[HSE] Sr₄CaZn (space group No. 123): volume = 45.6 A^3/atom
[GGA-PBEsol] Pt₂Si (space group No. 194): density of states within about 0.2 eV of the Fermi energy = 0.408 states/eV per atom
[LDA (VWN)] TaSiGe (space group No. 151) (remark: doubtful: the average over energy may be far from the value at the Fermi level itself, and can even change the other way): density of states within about 0.2 eV of the Fermi energy = 0.355 states/eV per atom
[PET-OMat-S (machine-learned potential)] SrCoPdO₆ (space group No. 162), under uniaxial strain of -1% in the [0001] direction: strain-induced change in total energy = 0.323 meV/atom, uniaxial tensile stress (negative in compression) = -0.794 GPa